Computed values

Ta4ReAs4 (space group I4/m), (110) surface | r²SCAN | surface energy 1.04 J/m²
(01-18) HfTi2C2 surface (space group R-3m, rhombohedral) | r²SCAN | surface energy 1.95 J/m²
(113) Pt2PdSi surface (space group Cmcm, orthorhombic) | r²SCAN | surface energy 1.61 J/m²
(001) CuNiPdO4 surface (space group Imma, orthorhombic) | r²SCAN | surface energy 1.17 J/m²
(100) ordered Hg0.2Cd0.8O surface (space group I4/m, tetragonal) | r²SCAN | surface energy 0.89 J/m²
(20-1) MgSiAsP surface (space group Cc, monoclinic) | r²SCAN | surface energy 0.82 J/m²
(01-18) KV2Te3 surface (space group R-3m, rhombohedral) | r2SCAN+rVV10 | surface energy 0.48 J/m²
YN (space group F-43m), (111) surface | r²SCAN (remark: may be polar) | surface energy 2.08 J/m²